Calculated properties

[Ce(C2H4NO2)2(H2O)5]+ in water, tricapped trigonal prismatic, doublet, ligand bound by 2 amine N and 2 carboxyl O; ligand, in any protonation state: glycinate by ωB97M-V/SMD//B3LYP-D4 with 12 explicit outer waters -> sum of IAO charges on the outer-shell water molecules 0.16 e
[Ga(C2H6O7P2)(OH)(H2O)3] (solvent: water), octahedral, singlet, ligand bound by 2 phosphoryl O, protonated at alcohol O and phosphoryl O ×2; ligand, in any protonation state: 1-hydroxyethane-1,1-diphosphonate by ωB97M-V/SMD//B3LYP-D4 with 12 explicit outer waters -> sum of IAO charges on the outer-shell water molecules 0.14 e
[SiF6]2− in water, singlet state, octahedral geometry by ωB97M-V/SMD//B3LYP-D4 with 12 explicit outer waters -> sum of IAO charges on the outer-shell water molecules -0.31 e
[Sn(C2H6O7P2)(OH)2(H2O)2] (solvent: water), octahedral, singlet, ligand bound by 2 phosphoryl O, protonated at alcohol O and phosphoryl O ×2; ligand, in any protonation state: 1-hydroxyethane-1,1-diphosphonate by ωB97M-V/SMD//B3LYP-D4 with 12 explicit outer waters -> sum of IAO charges on the outer-shell water molecules 0.20 e
[Mg(C2H4O7P2)(H2O)4]2− in water, octahedral, singlet, ligand bound by 2 phosphoryl O, protonated at alcohol O; ligand, in any protonation state: 1-hydroxyethane-1,1-diphosphonate by ωB97M-V/SMD//B3LYP-D4 with 12 explicit outer waters -> sum of IAO charges on the outer-shell water molecules -0.51 e
[BiCl2(OH)(H2O)2] (solvent: water), square pyramidal, singlet by ωB97M-V/SMD//B3LYP-D4 with 12 explicit outer waters -> sum of IAO charges on the outer-shell water molecules 0.12 e
[Ru(NH2OH)(H2O)5]²⁺ in aqueous solution, octahedral, singlet, ligand bound by 1 amine N, protonated at O on N; ligand, in any protonation state: hydroxylamine by ωB97M-V/SMD//B3LYP-D4 with 12 explicit outer waters -> sum of IAO charges on the outer-shell water molecules 0.52 e
aqueous [Ta(C4H4O5)(OH)3(H2O)], octahedral, singlet, ligand bound by 1 alcohol O and 1 carboxyl O, protonated at carboxyl O; ligand, in any protonation state: L-malate by ωB97M-V/SMD//B3LYP-D4 with 12 explicit outer waters -> sum of IAO charges on the outer-shell water molecules 0.18 e